Simulation summary

| Formula | System | Functional | Remark | Enthalpy change from the free reactants at 298 K [kJ mol⁻¹] |
|---|---|---|---|---|
| reactant complex of the gas-phase abstraction Rh(EtCp)(CO)2 + H → Rh(cyclo[C(CHCH3)CHCHCHCH])(CO)2 + H2 | doublet | PBE0-D3(BJ)//ωB97X-D3(BJ) | not checked against measurements | -101.8 |